{"formula": "Cd3MgS3Se", "sg": "Pm", "case": "I replacing S (site 3 of 3), substituted fraction x = 1/12", "xc": "HSE06 hybrid DFT", "theoretical widest gap near the Fermi level [eV]": 2.048, "theoretical gap between filled and empty levels [eV]": 0.000}
{"formula": "Ti2TaRu3", "sg": "Cmmm", "case": "(010) surface, 13.0 Å film", "xc": "DFT-LDA", "density of states within about 0.2 eV of the Fermi level [states/eV per atom]": 0.646}
{"formula": "PdRu5Zr6", "sg": "Immm", "xc": "PET-MAD-S 1.6 (machine-learned potential)", "formation energy [eV/atom]": -0.7}
{"formula": "Y8GeTe3Se3", "sg": "R-3m", "case": "S replacing Te, substituted fraction x = 1/6", "xc": "r2SCAN meta-GGA", "substitution energy [eV]": -1.3}
{"formula": "TaW3S4Se4", "sg": "Cm", "case": "As substituting for Se (site 4 of 4), 1 in 8", "xc": "r2SCAN+D3(BJ)-ATM+SOC", "density of states within about 0.4 eV of the Fermi level [states/eV per atom]": 0.264}
{"formula": "MnSrGe", "sg": "P4/nmm", "case": "(100) face, t_film = 4.0 Å", "xc": "HSE12", "net magnetic moment [μB/atom]": 1.5}
{"formula": "Al8LaMg3", "sg": "P3m1", "xc": "PET-OMat-S (machine-learned potential)", "shear modulus (Hill average) [GPa]": 22.44, "Young's modulus (Hill average) [GPa]": 60.35, "elastic constant C11 [GPa]": 89.82, "elastic constant C12 [GPa]": 53.12, "elastic constant C13 [GPa]": 47.99, "elastic constant C33 [GPa]": 105.5}
{"formula": "Ni2CoVSi5", "sg": "Imm2", "case": "(100) face, t_film = 7.6 Å", "xc": "HISS", "theoretical band gap [eV]": 0.0}
{"formula": "wurtz-stannite HgCu2SiSe4", "case": "Fe replacing Si, substituted fraction x = 1/4", "xc": "HSE06 hybrid DFT", "remark": "doubtful: it includes the strain energy of another functional's geometry", "substitution energy [eV]": 1.0}
{"formula": "CrLa2O6", "sg": "C2/c", "case": "(001) face, t_film = 16.0 Å", "xc": "optB88-vdW", "remark": "doubtful: it includes the strain energy of another functional's geometry", "surface energy [J/m2]": 0.9}
{"formula": "Al2LaC2", "sg": "P-3m1", "case": "neutral La vacancy defect, 30-site supercell", "xc": "MS-PBEl", "density of states within about 0.4 eV of the Fermi level [states/eV per atom]": 0.176}
{"formula": "Ir8BaP4", "sg": "I4/m", "case": "(110) face, t_film = 22.0 Å", "xc": "r2SCAN meta-GGA", "surface energy [J/m2]": 1.9}
{"formula": "Al2GaPt4Y", "sg": "R-3m", "case": "Si replacing Ga, substituted fraction x = 1/4", "xc": "r2SCAN meta-GGA", "remark": "doubtful", "substitution energy [eV]": 0.1}
{"formula": "LuVO4", "sg": "C2/c", "case": "Ir substituting for V, 1 in 4", "xc": "DFT (PBEsol)", "net spin moment of the cell [μB]": 2, "largest spin moment on one atom [μB]": 1.029}
{"formula": "Nb5Ru6Pt", "sg": "Immm", "case": "(001) surface, 19.0 Å film", "xc": "r2SCAN meta-GGA", "density of states within about 0.2 eV of the Fermi level [states/eV per atom]": 0.626}
{"formula": "MoTiW2S8", "sg": "Pmm2", "xc": "rev-vdW-DF2", "density of states within about 0.4 eV of the Fermi level [states/eV per atom]": 0.286}